Within HSE, CdBe2STe2 in C222 (remark: without LO-TO splitting) is found to have a highest zone-center phonon of 491 cm-1.
rhombohedral Sc2Rh3Ge in R-3m was studied in GGA-PBEsol (remark: without LO-TO splitting), where its highest zone-center phonon equals 350 cm-1.